formula & symmetry & method & ρ [g/cm³] & formation energy with respect to competing phases [meV/atom] & energy of cohesion [eV/atom] \\
\hline
monoclinic AgCdAlTe$_3$ & Cm, no. 8 & r2SCAN & 5.41 & 19 & 2.85 \\